Calculated properties

Ge4I3Br5 in Cm by SCAN0 → calculated band gap 3.51 eV
In2Se2S in Cm by GW (G0W0@r2SCAN) → calculated band gap 1.74 eV
Ge2Si3C3 in P3m1, +4.5% [11-20]/[1-100] shear strain by HSE06 → calculated band gap 0.00 eV
MgCd2Zn4O7 in Cm, under biaxial strain of -0.5% in the (001) plane by PBE0 → calculated band gap 2.99 eV
Al4PN3 in Pm-3m by LDA → calculated band gap 0.65 eV
Hg2Al in P21/m, in the unit cell of Ag2Al by r2SCAN → calculated band gap 0.00 eV
LaScNb2O8 in I-4 by PBEsol → calculated band gap 3.47 eV
Y2Sc in Cmcm by HSE06 → calculated band gap 0.00 eV